DFT results

| Compound | System | Method | Remark | Peak photoabsorption cross section in the single-peaked O K-edge spectrum [Mb] |
|---|---|---|---|---|
| InGaZnO4 (amorphous, quench rate = 270 K/ps) | O atom (neighbours Ga at 1.86 Å (which has 4 O), Zn at 1.95 Å (4 O), In at 2.09 Å (4 O)), undefected host, quenched structure no. 2, broadening width 1 eV, energies corrected to reproduce the experimental peak in ZnO | r2SCAN with half a core hole | not checked against measurements; a learned potential made the glass | 1.64 |